DFT results

CrIr3 (P2/m) was studied in GGA-PBEsol (remark: not the ground state; doubtful: it relaxed to a cell whose proportions differ from the given one's by over 8%), where its volume equals 13.4 Å³ per atom. Within WC, ordered Mg0.5Hg0.5S (R3m) (at 2 GPa) is found to have a volume of 23.3 Å³ per atom. Within vdW-DF3-opt2, TiRu2 (P-6m2) is found to have a volume of 14.3 Å³ per atom. Within PET-OMAD-S (machine-learned potential), Ta4Nb2C3 (P3m1) is found to have a volume of 13.7 Å³ per atom.